According to HSE06, neutral B$_{\mathrm{i}}$ in monoclinic GaAlBAs$_3$ (No. 8) (36-atom supercell) (remark: doubtful) has a total magnetization of the cell of 0.500 Bohr magnetons and a maximum site-projected spin moment of 0.029 Bohr magnetons.
At the PET-OMat-S (machine-learned potential) level, Hf$_{\mathrm{Y}}$ in double perovskite Ba$_2$YOsO$_6$ (1/4 substitution) (remark: not the ground state) shows a substitution energy of -0.34 eV.